Q: What does r2SCAN+rVV10 give for CH4 adsorbed on α-quartz SiO2(0001) with 9.7 × 10¹⁴ geminal silanols per cm² (adsorbed without dissociation, 0.70/nm²) (remark: this method missed its lab check)?
A: The energy of adsorption, negative when adsorption is favorable is -0.16 eV.

Q: What does rev-vdW-DF2//r2SCAN+rVV10 give for H2O2 on a-Si3N4 with 4.3 NH2 and 4.3 NH per nm² (adsorbed without dissociation, 0.86/nm²) (remark: not checked against measurements; one small patch, and a learned potential made the glass; the surface is metastable, as it has a lower form)?
A: The energy of adsorption, negative when adsorption is favorable is -0.96 eV.

Task: estimate the RPBE-D3//r2SCAN+rVV10 result for Si2H6 on hydroxyl-covered wurtzite ZnO (10-10) with μ1-OH, bridging OH and H2O densities of 3.0, 3.0 and 3.0 nm⁻², respectively (adsorbed without dissociation, 0.75/nm²) (remark: not checked against measurements).
Answer: energy of adsorption, negative when adsorption is favorable -0.48 eV

Q: What does RPBE//rev-vdW-DF2 give for WOF2 on Si-terminated tetragonal WSi2(112) (remark: the same calculation in rev-vdW-DF2 missed its lab check; some starts fell apart, so it may be short-lived)?
A: The Ead (negative = bound) is -2.39 eV and the ΔE_form (ref. W(s), HF(g), H2O(g), H2(g)) is -1.24 eV.

Task: estimate the RPBE result for OH on clean Pd(111) (adsorbed without dissociation, 0.95/nm²) (remark: the same calculation in r2SCAN+rVV10 missed its lab check).
Answer: energy of adsorption, negative when adsorption is favorable -2.03 eV

Q: What does r2SCAN+rVV10//rev-vdW-DF2 give for the SiHBr3 adsorbate on the Si termination of HfSi(210) (axis convention b < c < a) (remark: the same calculation in rev-vdW-DF2 missed its lab check; some starts fell apart, so it may be short-lived)?
A: The Ead (negative = bound) is -2.06 eV and the E_f [HBr(g)/SiH4(g)/H2(g) reference] is -4.46 eV.

Q: What does r2SCAN+rVV10//rev-vdW-DF2 give for I2 adsorbed at the (011) face of IrSi with Si termination (axis convention b < a < c) (remark: the same calculation in rev-vdW-DF2 missed its lab check; some starts fell apart, so it may be short-lived)?
A: The Ead (negative = bound) is -1.32 eV and the formation energy relative to HI(g) and H2(g) is -1.22 eV.

Q: What does RPA@PBEsol//r2SCAN+rVV10 give for HCl on chlorinated rutile TiO2(110) (2.6 terminal Cl and 2.6 bridging Cl per nm²) (adsorbed without dissociation, 0.87/nm²) (remark: not checked against measurements; depends on the slab's thickness)?
A: The energy of adsorption, negative when adsorption is favorable is -0.39 eV.

Task: estimate the rev-vdW-DF2 result for EtCOOH adsorbed on bare Ir(111) (adsorbed without dissociation, 0.98/nm²) (remark: the same calculation in r2SCAN+rVV10 missed its lab check).
Answer: energy of adsorption, negative when adsorption is favorable -0.85 eV

Task: estimate the rev-vdW-DF2 result for H2O* on γ-TiAl(110) with Al termination (remark: this method missed its lab check).
Answer: Ead (negative = bound) -0.54 eV

Task: estimate the ωB97M-V//r2SCAN+rVV10 result for dicobalt hexacarbonyl tert-butylacetylene adsorbed on hydroxylated monoclinic HfO2(-111), with 2.3 terminal OH and 2.3 bridging OH per nm² (coverage 0.76 per nm², intact) (remark: not checked against measurements).
Answer: energy of adsorption, negative when adsorption is favorable -1.25 eV

Q: What does r2SCAN+rVV10 give for tBuNH2 adsorbed on bare Si(100), with buckled dimers (p(2×2)) (coverage 0.85 per nm², intact) (remark: this method missed its lab check)?
A: The energy of adsorption, negative when adsorption is favorable is -1.91 eV.

Q: What does rev-vdW-DF2 give for SiFI3 adsorbed on Si-terminated hexagonal MoSi2(10-11) (remark: this method missed its lab check)?
A: The Ead (negative = bound) is -0.69 eV and the reaction energy of formation from gaseous HF, SiH4, HI and H2 is -3.86 eV.

Task: estimate the r2SCAN+rVV10//rev-vdW-DF2 result for NO(ads) on Al3Ti(110) with Al termination (remark: the same calculation in rev-vdW-DF2 missed its lab check).
Answer: Ead (negative = bound) -3.02 eV and E_f [NH3(g)/H2O(g)/H2(g) reference] 1.44 eV

Q: What does ωB97M-V//r2SCAN+rVV10 give for NO on an initially clean, non-crystalline InGaZnO4 surface (adsorbed without dissociation, 0.86/nm²) (remark: not checked against measurements; one small patch, and a learned potential made the glass; a bond of the surface opens)?
A: The energy of adsorption, negative when adsorption is favorable is -0.27 eV.

Task: estimate the r2SCAN+rVV10 result for XeF2 adsorbed on an amorphous Al2O3 surface carrying 7.2 F per nm² (adsorbed without dissociation, 0.90/nm²) (remark: not checked against measurements; one small patch, and a learned potential made the glass; the surface is metastable, as it has a lower form; at best metastable, as a reacted form is lower in r2SCAN+rVV10).
Answer: energy of adsorption, negative when adsorption is favorable -1.41 eV

Task: estimate the r2SCAN+rVV10 result for SiMe3(NHSiMe3) adsorbed on 4H-SiC(0001), with one OH on each top Si atom (adsorbed without dissociation, 0.56/nm²) (remark: not checked against measurements; an idealized termination).
Answer: energy of adsorption, negative when adsorption is favorable -0.57 eV

Q: What does r2SCAN+rVV10//rev-vdW-DF2 give for atomic Cl adsorbed on Si-terminated C54-TiSi2(111) precovered with 3.7 N(CH3)2 per nm² (1.36 nm² cell) (remark: the same calculation in rev-vdW-DF2 missed its lab check on clean surfaces)?
A: The Ead (negative = bound) is -3.42 eV and the change in E_ads with respect to the pristine surface (positive = less strongly bound) is -0.10 eV.

Q: What does HSE06-D3//r2SCAN+rVV10 give for HfCl4 on the pristine bixbyite Y2O3 (111) surface (adsorbed without dissociation, 0.52/nm²) (remark: not checked against measurements; at best metastable, as a reacted form is lower in r2SCAN+rVV10)?
A: The energy of adsorption, negative when adsorption is favorable is -4.14 eV.

Q: What does vdW-DF2 give for acetylacetone (enol) adsorbed on Co(0001), with a full layer of H in fcc hollows (coverage 1.19 per nm², intact) (remark: not checked against measurements)?
A: The energy of adsorption, negative when adsorption is favorable is -0.53 eV.

Q: What does rev-vdW-DF2 give for W(NtBu)2(NMe2)2 adsorbed on Mo(110), with half a layer of O in threefold hollows (2×1) (coverage 0.55 per nm², intact) (remark: not checked against measurements)?
A: The energy of adsorption, negative when adsorption is favorable is -1.94 eV.

Task: estimate the rev-vdW-DF2 result for CH3F adsorbed on Cu(111) (remark: this method missed its lab check).
Answer: Ead (negative = bound) -0.18 eV and E_f [CH4(g)/HF(g)/H2(g) reference] 0.93 eV

Task: estimate the rev-vdW-DF2 result for SiH3F(ads) on Mo3Si(110) with Si termination (remark: this method missed its lab check).
Answer: Ead (negative = bound) -1.56 eV and E_f [HF(g)/SiH4(g)/H2(g) reference] -2.66 eV

Task: estimate the ωB97M-V//r2SCAN+rVV10 result for Pt(MeCp)Me3 adsorbed on bare Si0.5Ge0.5(100), with buckled dimers (p(2×2)) (coverage 0.82 per nm², intact) (remark: the same calculation in r2SCAN+rVV10 missed its lab check; partly dissociated, with a bond stretched by over 18%; one random arrangement of the alloy; at best metastable, as a reacted form is lower in r2SCAN+rVV10).
Answer: energy of adsorption, negative when adsorption is favorable -2.00 eV

Task: estimate the ωB97M-V//r2SCAN+rVV10 result for O3/monolayer WS2, freestanding (adsorbed without dissociation, 0.72/nm²) (remark: not checked against measurements).
Answer: energy of adsorption, negative when adsorption is favorable -0.17 eV

Q: What does rev-vdW-DF2 give for phenol adsorbed on bare NiSi(010), in the setting Pnma, whose b is the shortest axis (coverage 0.89 per nm², intact) (remark: not checked against measurements; may include a relaxation of the slab itself; the thin slab distorts; the surface is metastable, as it has a lower form)?
A: The energy of adsorption, negative when adsorption is favorable is -1.40 eV.

Q: What does RPBE//rev-vdW-DF2 give for cyclo[CH2CH2CH2CHCH] adsorbed on Co/Si-terminated CoSi2(110) (remark: the same calculation in rev-vdW-DF2 missed its lab check)?
A: The Ead (negative = bound) is -0.44 eV and the formation energy relative to CH4(g) and H2(g) is 4.93 eV.

Q: What does r2SCAN+rVV10 give for methanol adsorbed on clean Al(111) (adsorbed without dissociation, 0.91/nm²) (remark: this method missed its lab check)?
A: The energy of adsorption, negative when adsorption is favorable is -0.57 eV.

Task: estimate the r2SCAN+rVV10 result for Ru(EtCp)2 adsorbed on a free monolayer of MoS2, with one top S in 16 missing (adsorbed without dissociation, 0.72/nm²) (remark: not checked against measurements; the gap nearly closes, so it's sensitive to the cell and method).
Answer: energy of adsorption, negative when adsorption is favorable -0.81 eV

Q: What does rev-vdW-DF2//r2SCAN+rVV10 give for EtSH adsorbed on bare Ge(100), with buckled dimers (p(2×2)) (coverage 0.78 per nm², intact) (remark: the same calculation in r2SCAN+rVV10 missed its lab check)?
A: The energy of adsorption, negative when adsorption is favorable is -0.98 eV.

Task: estimate the RPA@PBEsol//r2SCAN+rVV10 result for BCl3(ads) on bare cubic-phase TaN(100), distorted (adsorbed without dissociation, 0.65/nm²) (remark: not checked against measurements; the program warned about an electronic state; distant slab atoms move, so it may depend on the cell's size; the thin slab distorts; the surface is metastable, as it has a lower form; a bond of the surface opens).
Answer: energy of adsorption, negative when adsorption is favorable -2.56 eV

Q: What does r2SCAN+rVV10 give for C2H6(ads) on TiN(111) with oxygen termination (1 ML, next nitrogen sites) and an H:O ratio of 1:3 in the terminating layer, H being bound to O (adsorbed without dissociation, 1.08/nm²) (remark: not checked against measurements; an idealized termination)?
A: The energy of adsorption, negative when adsorption is favorable is -0.29 eV.